[r2SCAN+U] KNiCrF₆ in F4̄3m: density = 3.63 g/cm³